Relaxed structures from a DFT study of these cases:
- MoCl5 adsorbed on β-Si3N4(0001) with 6.0 Cl and 6.0 NH per nm²
- the reaction MoCl5 → MoCl4(Cl)* + Cl* (in which the surface's Si-Cl bond parts, with what it took from the surface in brackets) on β-Si3N4(0001) with 6.0 Cl and 6.0 NH per nm²

They can include metastable forms and reference structures, such as a clean host or a free molecule. Learned potentials proposed many of the starting structures, and made any amorphous part.

A slab (Cl13H26MoN60Si45, net moment 1 μB), relaxed in r2SCAN+rVV10 with the first 60 atoms held:
145
Lattice="13.1581 0 0 -6.5791 11.3953 0 0 0 27.5" pbc="T T F"
H 10.907 0.976 6
H 6.859 1.361 6
H 1.971 1.461 6
H 4.328 4.775 6
H 0.28 5.159 6
H 8.55 5.26 6
H -2.251 8.573 6
H 6.859 8.958 6
H 1.971 9.058 6
H 4.546 1.866 6.36
H -0.657 2.727 6.36
H 9.268 3.005 6.359
H -2.033 5.664 6.36
H 5.922 6.525 6.36
H 2.69 6.803 6.359
H 4.546 9.463 6.36
H -0.657 10.323 6.36
H -3.89 10.602 6.359
N 8.772 0 7.197
Si 10.487 0.212 7.197
Si 7.731 1.378 7.197
Si 1.52 2.207 7.197
N -0.203 2.392 7.197
N 4.609 2.426 7.197
N 8.752 2.779 7.197
N 2.193 3.798 7.197
Si 3.908 4.011 7.197
Si 1.152 5.177 7.197
Si 8.099 6.006 7.197
N -1.97 6.225 7.197
N 6.376 6.19 7.197
N 2.173 6.577 7.197
N -4.386 7.597 7.197
Si -2.672 7.809 7.197
Si 7.731 8.975 7.197
Si 1.52 9.804 7.197
N -0.203 9.989 7.197
N 4.609 10.023 7.197
N -4.406 10.375 7.197
N 4.386 0 8.649
N 10.985 1.02 8.649
N 1.97 1.372 8.649
N 6.782 1.406 8.649
Si 5.059 1.591 8.649
Si -1.152 2.42 8.649
Si 9.251 3.586 8.649
N -2.193 3.798 8.649
N 4.406 4.818 8.649
N 0.203 5.205 8.649
N 8.549 5.171 8.649
Si -1.52 5.39 8.649
Si 5.427 6.218 8.649
Si 2.672 7.384 8.649
N 4.386 7.597 8.649
N -2.173 8.617 8.649
N 1.97 8.969 8.649
N 6.782 9.003 8.649
Si 5.059 9.188 8.649
Si -1.152 10.017 8.649
Si -3.908 11.183 8.649
Si 10.505 0.193 10.109
Si 7.744 1.368 10.085
Si 1.513 2.219 10.088
N -0.215 2.381 10.101
N 4.624 2.432 10.081
N 8.761 2.774 10.083
N 2.202 3.804 10.095
Si 3.918 4.015 10.101
Si 1.167 5.186 10.095
Si 8.092 6.009 10.092
N -1.964 6.205 10.104
N 6.365 6.21 10.101
N 2.188 6.595 10.104
N 8.766 7.603 10.1
Si -2.67 7.793 10.092
Si 7.719 8.98 10.1
Si 1.519 9.804 10.103
N -0.205 9.985 10.078
N -4.425 10.384 10.09
N 2.208 11.387 10.105
N 4.641 10.008 10.164
N 6.782 1.332 11.513
N 1.993 1.39 11.525
Si 5.076 1.569 11.511
Si 9.242 3.572 11.544
N 4.408 4.848 11.55
N 0.219 5.166 11.544
N 8.585 5.171 11.525
N -2.163 8.614 11.533
Si -1.187 10.034 11.502
Si -3.922 11.206 11.53
N 4.356 0.003 11.569
N 10.975 1.002 11.569
Si -1.139 2.388 11.58
Si -1.497 5.354 11.555
Si 5.427 6.246 11.57
Si 2.682 7.404 11.569
N 1.967 8.981 11.575
N 6.795 9.002 11.596
N 10.968 3.767 11.666
N 4.395 7.645 11.698
Si 5.078 9.247 11.72
N -0.08 2.357 12.929
N 4.612 2.459 12.862
N 8.6 2.732 12.872
N 6.468 6.201 12.922
N -1.927 6.258 12.929
N 2.171 6.505 12.912
Si 7.853 8.917 12.937
N -0.204 10.132 12.856
N -4.418 10.339 12.919
Si 10.461 0.245 13.043
Si 7.707 1.302 12.972
Si 1.604 2.229 12.974
N 2.235 3.807 13.028
Si 3.933 3.994 12.98
Si 1.183 5.144 12.979
Si 8.146 5.997 12.967
N -4.304 7.555 12.971
Si -2.618 7.788 12.971
Si 1.437 9.797 13.007
N 2.197 11.337 13.099
N 4.716 10.135 13.257
H 4.689 1.967 13.742
H 9.02 3.017 13.746
H -0.689 10.268 13.732
H -0.524 2.669 13.783
H -1.911 5.742 13.799
H 6.005 6.406 13.801
H 2.634 6.771 13.774
H -3.912 10.581 13.762
Cl 10.739 1.648 14.575
Cl 2.339 1.403 14.723
Cl 1.359 8.723 14.748
Cl 6.717 1.323 14.79
Cl 4.517 4.622 14.84
Cl 0.191 5.1 14.796
Cl 8.673 5.151 14.774
Cl -2.185 8.69 14.776
Cl 7.194 8.648 14.915
Cl 4.288 7.644 15.08
Mo 5.004 9.785 15.415
Cl 13.02 0.057 15.887
Cl 3.124 10.662 16.248
Cl 5.459 9.01 17.589

A slab (Cl14H27MoN60Si45, net moment 1 μB), relaxed in r2SCAN+rVV10 with the first 60 atoms held:
147
Lattice="13.1581 0 0 -6.5791 11.3953 0 0 0 27.5" pbc="T T F"
H 10.907 0.976 6
H 6.859 1.361 6
H 1.971 1.461 6
H 4.328 4.775 6
H 0.28 5.159 6
H 8.55 5.26 6
H -2.251 8.573 6
H 6.859 8.958 6
H 1.971 9.058 6
H 4.546 1.866 6.36
H -0.657 2.727 6.36
H 9.268 3.005 6.359
H -2.033 5.664 6.36
H 5.922 6.525 6.36
H 2.69 6.803 6.359
H 4.546 9.463 6.36
H -0.657 10.323 6.36
H -3.89 10.602 6.359
N 8.772 0 7.197
Si 10.487 0.212 7.197
Si 7.731 1.378 7.197
Si 1.52 2.207 7.197
N -0.203 2.392 7.197
N 4.609 2.426 7.197
N 8.752 2.779 7.197
N 2.193 3.798 7.197
Si 3.908 4.011 7.197
Si 1.152 5.177 7.197
Si 8.099 6.006 7.197
N -1.97 6.225 7.197
N 6.376 6.19 7.197
N 2.173 6.577 7.197
N -4.386 7.597 7.197
Si -2.672 7.809 7.197
Si 7.731 8.975 7.197
Si 1.52 9.804 7.197
N -0.203 9.989 7.197
N 4.609 10.023 7.197
N -4.406 10.375 7.197
N 4.386 0 8.649
N 10.985 1.02 8.649
N 1.97 1.372 8.649
N 6.782 1.406 8.649
Si 5.059 1.591 8.649
Si -1.152 2.42 8.649
Si 9.251 3.586 8.649
N -2.193 3.798 8.649
N 4.406 4.818 8.649
N 0.203 5.205 8.649
N 8.549 5.171 8.649
Si -1.52 5.39 8.649
Si 5.427 6.218 8.649
Si 2.672 7.384 8.649
N 4.386 7.597 8.649
N -2.173 8.617 8.649
N 1.97 8.969 8.649
N 6.782 9.003 8.649
Si 5.059 9.188 8.649
Si -1.152 10.017 8.649
Si -3.908 11.183 8.649
N 8.772 0 10.105
Si 10.489 0.206 10.099
Si 7.735 1.384 10.099
Si 1.512 2.209 10.098
N -0.214 2.388 10.098
N 4.618 2.419 10.098
N 8.754 2.79 10.098
N 2.193 3.799 10.105
Si 3.909 4.004 10.099
Si 1.157 5.182 10.098
Si 8.091 6.007 10.098
N -1.962 6.217 10.097
N 6.364 6.187 10.098
N 2.176 6.588 10.098
N -4.386 7.597 10.106
Si -2.67 7.802 10.095
Si 7.735 8.981 10.099
Si 1.513 9.806 10.099
N -0.214 9.985 10.097
N 4.618 10.016 10.098
N -4.404 10.387 10.098
N -2.19 8.624 11.546
N 4.385 0.001 11.648
N 10.969 1.025 11.551
N 1.982 1.384 11.551
N 6.786 1.39 11.551
Si 5.069 1.589 11.558
Si -1.16 2.413 11.557
Si 9.248 3.596 11.558
N -2.194 3.798 11.647
N 4.389 4.824 11.551
N 0.206 5.188 11.55
N 8.561 5.182 11.551
Si -1.51 5.384 11.556
Si 5.419 6.212 11.558
Si 2.669 7.395 11.558
N 4.386 7.597 11.648
N 1.982 8.98 11.551
N 6.786 8.985 11.552
Si 5.069 9.184 11.558
Si -1.16 10.012 11.556
Si -3.91 11.194 11.559
N -0.142 2.394 12.922
N 4.578 2.481 12.923
N 8.721 2.725 12.923
N 6.437 6.19 12.923
N -2.003 6.278 12.92
N 2.141 6.525 12.922
N -0.14 9.996 12.918
N 4.579 10.076 12.924
N -4.436 10.322 12.924
Si 10.466 0.22 12.994
Si 7.735 1.355 12.994
Si 1.537 2.224 12.993
Si 3.885 4.02 12.994
Si 1.155 5.156 12.994
Si 8.115 6.019 12.994
Si -2.698 7.813 12.979
Si 7.733 8.954 12.996
Si 1.538 9.82 12.994
N 8.773 0 13.061
N 2.192 3.801 13.06
N 8.77 7.597 13.063
H 4.576 1.953 13.786
H -0.599 2.659 13.785
H 9.18 2.987 13.785
H -2.005 5.752 13.785
H 5.98 6.456 13.786
H 2.595 6.791 13.787
H 4.58 9.549 13.788
H -0.589 10.289 13.777
H -3.991 10.595 13.791
Cl 10.968 1.099 14.797
Cl 6.721 1.345 14.796
Cl 2.049 1.352 14.795
Cl 4.386 4.899 14.797
Cl 8.631 5.145 14.795
Cl 0.141 5.156 14.796
Cl -2.168 8.716 14.767
Cl 2.036 8.946 14.8
Cl 6.728 8.949 14.801
Cl -3.83 10.485 17.458
Cl -0.75 10.132 17.587
Cl -4.191 7.417 17.688
Cl -1.111 7.059 17.824
Mo -2.493 8.819 18.266
Cl -2.566 8.996 20.443
